{"compound": "*CF₂C(O)CHC(CF₃)O → *CF₃C(O)CHC(CF)O + *F over Ru(0001)", "method": "harmonic transition-state theory on RPBE//rev-vdW-DF2", "decadic logarithm of the forward rate coefficient in s⁻¹ at 200 °C": 7.1, "decadic logarithm of the forward rate coefficient in s⁻¹ at 300 °C": 8.1, "decadic logarithm of the forward rate coefficient in s⁻¹ at 400 °C": 8.8, "lg(k_rev/s⁻¹) at 300 °C, site-normalised, unit coverages": 5.4}
{"compound": "the reaction CH3NH2* → CH3* + NH2* on Al/Co-terminated CoAl(110)", "method": "harmonic transition-state theory on r2SCAN+rVV10//rev-vdW-DF2", "remark": "the same calculation in rev-vdW-DF2 missed its lab check on barriers; the slab's lower magnetic state isn't used", "decadic logarithm of the forward rate coefficient in s⁻¹ at 200 °C": -8.9, "decadic logarithm of the forward rate coefficient in s⁻¹ at 300 °C": -4.9, "decadic logarithm of the forward rate coefficient in s⁻¹ at 400 °C": -2.2, "lg(k_rev/s⁻¹) at 300 °C, site-normalised, unit coverages": -10.8, "base-10 logarithm of the reactive sticking coefficient at 300 °C": -11.2}